Computed values

[RPBE] interstitial O at the Σ5 (210)[001] STGB in L1_2-ordered Al3Sc, one impurity atom per 1.12 nm² (remark: not checked against measurements): free-surface minus interface segregation energy per solute atom (Rice-Wang, negative = embrittling), with the most stable site on either fracture surface = -1.02 eV
[RPBE] Cu substituted for Mo at the coincidence heterointerface between (110)-oriented tetragonal MoSi2 and (110)-oriented bcc Ta, one solute per 1.06 nm² of interface, lattice-matched at 3:7 surface cells with a 24.7° twist, mismatch strain of 1.4% and -3.1% taken up by Ta (remark: the same calculation in r2SCAN missed its lab check; an idealized interface, with no sites tried inside the Ta; the conductor would break within itself first): ΔW_sep per solute atom (Rice-Wang), solute on the Ta fracture surface, negative for embrittlement = -0.36 eV
[DFT (r2SCAN)] Rh at the Σ9 symmetric tilt boundary with GB plane (114) and tilt axis [1-10] in bcc Mo, one impurity atom per 0.84 nm² (remark: only its sign was checked against measurements): free-surface minus interface segregation energy per solute atom (Rice-Wang, negative = embrittling), with the most stable site on either fracture surface = -0.16 eV, segregation-induced change in ideal work of fracture per unit area, solute at its most stable site on either fracture surface = -0.03 J/m2
[RPBE] molybdenum on Al sites in the RuAl(110) / Ta-terminated WC-type TaN(0001) coincidence interface, one solute per 1.51 nm² of interface, lattice-matched at 6:10 surface cells with a 24.7° twist, mismatch strain of 1.6% and -0.5% taken up by TaN (remark: the same calculation in r2SCAN missed its lab check; an idealized interface, with no sites tried inside the TaN; the conductor would break within itself first): ΔW_sep per solute atom (Rice-Wang), solute on the RuAl fracture surface, negative for embrittlement = -0.18 eV
[RPBE] As_Si at the coincidence interface of Pnma NiSi(010) and WC-type TaN(0001) terminated by Ta, one solute per 1.42 nm² of interface, lattice-matched at 5:19 surface cells with a 7.4° twist, mismatch strain of 3.5% and -3% taken up by TaN (remark: the same calculation in r2SCAN missed its lab check; an idealized interface, with no sites tried inside the TaN; the conductor would break within itself first): ΔW_sep per solute atom (Rice-Wang), solute on the TaN fracture surface, negative for embrittlement = -2.50 eV
[DFT-PBEsol] Ag replacing Si at the coincidence-lattice interface between Si-terminated CoSi2(111) and Ta-terminated TaN(0001) in the WC structure, one solute per 0.86 nm² of interface, lattice-matched at 7:12 surface cells with a 10.9° twist, mismatch strain of -2.2% and -2.2% taken up by TaN (remark: the same calculation in r2SCAN missed its lab check; an idealized interface, with no sites tried inside the TaN; the conductor would break within itself first): ΔW_sep per solute atom (Rice-Wang), solute on the CoSi2 fracture surface, negative for embrittlement = -0.19 eV
[DFT-PBEsol] sulfur at the coincidence-lattice interface between the (110) face of Mo and the (0001) face of Ti, one solute per 1.05 nm² of interface, lattice-matched at 15:14 surface cells with a 0.4° twist, mismatch strain of 1.4% and -0.6% taken up by Ti (remark: the same calculation in r2SCAN missed its lab check; an idealized interface, with no sites tried inside the Ti; the partner has distorted; a lower, rearranged form isn't counted): ΔW_sep per solute atom (Rice-Wang), solute on the Mo fracture surface, negative for embrittlement = -0.49 eV
[DFT (r2SCAN)] Mg at the coincidence interface of Ir(111) with Ta-terminated WC-type TaN(0001), one solute atom per 1.02 nm², matched at 16:13 surface cells, rotated by 13.9°, TaN strained by 2.7% and 2.7% (remark: this method missed its lab check; an idealized interface, with no sites tried inside the TaN; the host has moments that may be an artifact; the conductor would break within itself first): ΔW_sep per solute atom (Rice-Wang), solute on the Ir fracture surface, negative for embrittlement = -0.73 eV, change in ideal work of separation per area, solute remaining on the Ir surface = -0.11 J/m2
[DFT-PBEsol] beryllium at the Σ5 (310)[001] symmetric tilt grain boundary in fcc copper, one impurity atom per 0.81 nm² (remark: only its sign in r2SCAN was checked against measurements): change in Griffith work of interfacial separation per solute atom (Rice-Wang, negative if embrittling), solute kept at the site where cleavage finds it = 0.53 eV
[DFT (r2SCAN)] niobium at the [1-10] tilt Σ11 (113) symmetric coincidence-site-lattice grain boundary in FCC Rh, one impurity atom per 0.84 nm² (remark: only its sign was checked against measurements): change in Griffith work of interfacial separation per solute atom (Rice-Wang, negative if embrittling), solute kept at the site where cleavage finds it = -0.01 eV, ΔW_sep per unit area, no solute redistribution after cleavage = 0.00 J/m2
[RPBE] gold at the coincidence-lattice interface of copper (111) with the nitrogen-terminated (0001) face of WC-type TaN, one solute per 0.66 nm² of interface, lattice-matched at 4:3 surface cells with a 30° twist, mismatch strain of -0.6% and -0.6% taken up by TaN (remark: the same calculation in r2SCAN missed its lab check; an idealized interface, with no sites tried inside the TaN; the fracture surfaces are metastable): ΔW_sep per solute atom (Rice-Wang), solute on the Cu fracture surface, negative for embrittlement = -0.44 eV
[DFT (r2SCAN)] substitutional Ge on the Al site at the Σ3 (111)[1-10] symmetric tilt grain boundary of CsCl-type RuAl, one impurity atom per 0.62 nm² (remark: not checked against measurements; the fracture surfaces are metastable): free-surface minus interface segregation energy per solute atom (Rice-Wang, negative = embrittling), with the most stable site on either fracture surface = -0.72 eV, segregation-induced change in ideal work of fracture per unit area, solute at its most stable site on either fracture surface = -0.19 J/m2, segregation energy at the free surface for the solute in its preferred site on either fracture surface, zero at a substitutional site in bulk RuAl (negative = segregates) = -0.73 eV
[DFT-PBEsol] interstitial O at the metastable form of the coincidence interface of IrAl(110) with O-terminated α-quartz SiO2(0001), one solute per 1.27 nm² of interface, lattice-matched at 10:6 surface cells with a 0° twist, mismatch strain of 1.4% and -0.6% taken up by SiO2 (remark: the same calculation in r2SCAN missed its lab check; an idealized interface, with no sites tried inside the SiO2; the partner has distorted; the clean interface may be only metastable; the conductor would break within itself first; the fracture surfaces are metastable; the bare oxygen-rich face may have a lower form): ΔW_sep per solute atom (Rice-Wang), solute on the IrAl fracture surface, negative for embrittlement = -2.13 eV
[RPBE] B substituting for Si at the Σ3 (111)[1-10] symmetric tilt grain boundary in fluorite NiSi2, one solute atom per 0.88 nm² (remark: not checked against measurements): free-surface minus interface segregation energy per solute atom (Rice-Wang, negative = embrittling), with the most stable site on either fracture surface = -0.24 eV
[DFT (r2SCAN)] Pt at the Ru/TiN coincidence phase boundary, (0001) plane of Ru against the Ti-terminated (111) plane of TiN, one solute per 1.01 nm² of interface, lattice-matched at 16:13 surface cells with a 13.9° twist, mismatch strain of 0.3% and 0.3% taken up by TiN (remark: this method missed its lab check; an idealized interface, with no sites tried inside the TiN; the conductor would break within itself first): ΔW_sep per solute atom (Rice-Wang), solute on the TiN fracture surface, negative for embrittlement = -0.45 eV, shift in the work of separation per unit interface area due to segregation, for cleavage leaving the solute on TiN = -0.07 J/m2
[DFT-PBEsol] Ti_Al at the CSL interface between Al3Sc(111) and wurtzite AlN(000-1) with N termination of the AlN, one solute per 1.16 nm² of interface, lattice-matched at 4:13 surface cells with a 13.9° twist, mismatch strain of 3.2% and 3.2% taken up by AlN (remark: the same calculation in r2SCAN missed its lab check; an idealized interface, with no sites tried inside the AlN; the conductor would break within itself first; the fracture surfaces are metastable): ΔW_sep per solute atom (Rice-Wang), solute on the Al3Sc fracture surface, negative for embrittlement = 0.59 eV